DFT results

Q: What does HSE06 give for H_i near the SiO2/4H-SiC interface on the polar c-plane faces (1.6 Å into the amorphous SiO2 from interface 1, the Si face, (0001), of 4H-SiC against SiO2, bonded to 1 O at charge +1, bonded to 1 Si at charge -1) (remark: one site in one model; one charge is only metastable; the H stays a proton, with its electrons on the stack's own atoms; this method missed its lab check)?
A: The E_vert(0 → +1) − E_V in 4H-SiC is 2.56 eV, the ionic relaxation energy in charge state +1 after a vertical transition from charge state 0 is 0.71 eV and the mass-weighted structural difference between the equilibrium geometries in charge states +1 and 0 is 1.5 amu^½ Å.

Q: What does r2SCAN+rVV10 give for the reaction Mo(CO)6 → Mo(CO)5* + CO at a full inhibitor layer of butylphosphonic acid (bound by BuPO3H2 + OH* → PC4H10O3* + H2O; 3.4 per nm²) on amorphous SiO2 film surface with an areal OH density of 4.1/nm² (1.45 nm² cell) (remark: not checked against measurements; from a constrained structure, not a true saddle; one patch of a glass that a learned potential made; the slab has a lower form)?
A: The transition-state energy relative to the separated reactants is 1.67 eV, the reaction barrier from the adsorbed state is 2.49 eV and the change in transition-state energy on inhibition, inhibited minus uninhibited, most favourable site on each surface is 1.29 eV.